HSE06 gives Heusler HfNi₂Ga (remark: doubtful: it includes the strain energy of another functional's geometry) an E_form of -0.61 eV per atom.
HSE06 gives Mg₃La₃Pt₂Pd [P6̄2m, No. 189] (remark: doubtful: it includes the strain energy of another functional's geometry) an E_form of -0.92 eV per atom.
PET-MAD-S 1.6 (machine-learned potential) predicts that Ra2Sn [Fm-3m] has an E_form of -0.57 eV per atom.
PBEsol predicts that Ta₅Mo₂ [R3̄m, No. 166] has an E_form of -0.11 eV per atom.
PET-OMAD-S+D3(BJ) (machine-learned potential) predicts that MgSbSe3 [R-3] has an E_form of -0.44 eV per atom.
PET-OMAD-S (machine-learned potential) gives PdPtAs4 [P21/c] an E_form of -0.43 eV per atom.
HSE06 predicts that Ca2PtAu [P21/m] (remark: doubtful: it includes the strain energy of another functional's geometry) has an E_form of -0.86 eV per atom.
PBEsol predicts that FeCoNi3 [Cmcm] has an E_form of -0.05 eV per atom.
optPBE-vdW predicts that PtTa₂Te₆ [C2/m, No. 12] (remark: doubtful: it includes the strain energy of another functional's geometry) has an E_form of -0.29 eV per atom.
r2SCAN gives CaMg₅Cu₂ [Immm, No. 71] an E_form of -0.05 eV per atom.
SCAN+rVV10 gives NbMoWSSe₅ [Cm, No. 8] (remark: doubtful: it includes the strain energy of another functional's geometry) an E_form of -0.77 eV per atom.
r2SCAN+D3(BJ) predicts that Al4Se3S3 [Cm] has an E_form of -1.13 eV per atom.
r2SCAN+D3(BJ)-ATM gives Sr₂TaO₄ [I4/mmm, No. 139] an E_form of -3.11 eV per atom.
r2SCAN+rVV10 gives Sc₄Hf₃Zr₃Co₄ [P1̄, No. 2] (remark: doubtful: it includes the strain energy of another functional's geometry) an E_form of -0.15 eV per atom.
SevenNet-0 (machine-learned potential) gives ZnSnSiO₅ [C2/c, No. 15] an E_form of -2.02 eV per atom.
LDA gives ZrNbFe₂As₂ [Pmn2₁, No. 31] (remark: doubtful: it includes the strain energy of another functional's geometry) an E_form of -0.78 eV per atom.